compound  method  remark  substitutional formation energy E_form (Hf supplied by solid hafnium, Ru removed to solid ruthenium) [eV]
Hf in place of one Ru atom 3.9 Å below the stepped Ru(10-15) surface  r²SCAN+rVV10 on rescaled rev-vdW-DF2 geometries  the same calculation in rev-vdW-DF2 missed its lab check on pure metals  -1.00